{"formula": "Ti2CrIr", "sg": "P4/mmm", "xc": "DFT (r2SCAN)", "principal component of the electric field gradient at the iridium site [×10²¹ V/m²]": 20.0, "EFG asymmetry parameter η at the Ir site": 0.00, "unsigned quadrupole coupling constant (QCC) of Ir [MHz]": 396, "highest ν_NQR(Ir) [MHz]": 198}
{"formula": "AuICl4", "sg": "C2/c", "xc": "r2SCAN+rVV10", "principal component of the electric field gradient at the gold site [×10²¹ V/m²]": -3.72, "EFG asymmetry parameter η at the Au site": 0.16, "unsigned quadrupole coupling constant (QCC) of Au [MHz]": 49.2, "highest ν_NQR(Au) [MHz]": 24.7}
{"formula": "Ba2PtIrN2", "sg": "Pmmm", "xc": "DFT (r2SCAN)", "principal component of the electric field gradient at the iridium site [×10²¹ V/m²]": -55.3, "EFG asymmetry parameter η at the Ir site": 0.08}
{"formula": "V2Co2Au", "sg": "P4/mbm", "xc": "DFT (r2SCAN)", "principal component of the electric field gradient at the gold site [×10²¹ V/m²]": 12.2, "EFG asymmetry parameter η at the Au site": 0.00, "unsigned quadrupole coupling constant (QCC) of Au [MHz]": 161, "highest ν_NQR(Au) [MHz]": 80.5}
{"formula": "LaGd2Mg3Ir2Pt", "sg": "Amm2", "xc": "DFT (r2SCAN)", "principal component of the electric field gradient at the platinum site [×10²¹ V/m²]": 7.52, "EFG asymmetry parameter η at the Pt site": 0.62}
{"formula": "V12AuSi3", "sg": "Pmmm", "xc": "DFT (r2SCAN)", "principal component of the electric field gradient at the gold site [×10²¹ V/m²]": -5.99, "EFG asymmetry parameter η at the Au site": 0.70, "unsigned quadrupole coupling constant (QCC) of Au [MHz]": 79.3, "highest ν_NQR(Au) [MHz]": 42.7}
{"formula": "HgCd5O6", "sg": "C2/m", "xc": "DFT (r2SCAN)", "principal component of the electric field gradient at the mercury site [×10²¹ V/m²]": 4.02, "EFG asymmetry parameter η at the Hg site": 0.31, "unsigned quadrupole coupling constant (QCC) of Hg [MHz]": 37.6, "highest ν_NQR(Hg) [MHz]": 19.1}
{"formula": "Ruddlesden-Popper Sr2IrO4", "xc": "DFT (r2SCAN)", "principal component of the electric field gradient at the iridium site [×10²¹ V/m²]": 6.21, "EFG asymmetry parameter η at the Ir site": 0.00}
{"formula": "Au2GaBi", "sg": "R-3m", "xc": "DFT (r2SCAN)", "principal component of the electric field gradient at the gold site [×10²¹ V/m²]": 1.10, "EFG asymmetry parameter η at the Au site": 0.00, "unsigned quadrupole coupling constant (QCC) of Au [MHz]": 14.5, "highest ν_NQR(Au) [MHz]": 7.27}
{"formula": "HgIn2PaI6", "sg": "R3", "xc": "r2SCAN+rVV10", "principal component of the electric field gradient at the mercury site [×10²¹ V/m²]": -1.44, "EFG asymmetry parameter η at the Hg site": 0.00, "unsigned quadrupole coupling constant (QCC) of Hg [MHz]": 13.5, "highest ν_NQR(Hg) [MHz]": 6.75}
{"formula": "Sr2AuF6", "sg": "Cmce", "xc": "DFT (r2SCAN)", "principal component of the electric field gradient at the gold site [×10²¹ V/m²]": 2.07, "EFG asymmetry parameter η at the Au site": 0.58}
{"formula": "Y2AuS", "sg": "Cmcm", "xc": "DFT (r2SCAN)", "principal component of the electric field gradient at the gold site [×10²¹ V/m²]": -33.3, "EFG asymmetry parameter η at the Au site": 0.24, "unsigned quadrupole coupling constant (QCC) of Au [MHz]": 440, "highest ν_NQR(Au) [MHz]": 222}
{"formula": "CrIrO4", "sg": "I41md", "xc": "r2SCAN+U", "principal component of the electric field gradient at the iridium site [×10²¹ V/m²]": -22.6, "EFG asymmetry parameter η at the Ir site": 0.31}
{"formula": "Cr2Ni6Ir", "sg": "Fmmm", "xc": "DFT (r2SCAN)", "principal component of the electric field gradient at the iridium site [×10²¹ V/m²]": -9.45, "EFG asymmetry parameter η at the Ir site": 0.00}
{"formula": "K2Sm2IrO7", "sg": "R-3c", "xc": "DFT (r2SCAN)", "principal component of the electric field gradient at the iridium site [×10²¹ V/m²]": 7.46, "EFG asymmetry parameter η at the Ir site": 0.03}
{"formula": "Ti5VNi4", "sg": "Pmma", "xc": "DFT (r2SCAN)", "principal component of the electric field gradient at the vanadium site [×10²¹ V/m²]": 3.03, "EFG asymmetry parameter η at the V site": 0.71, "unsigned quadrupole coupling constant (QCC) of V [MHz]": 3.81, "highest ν_NQR(V) [MHz]": 0.774}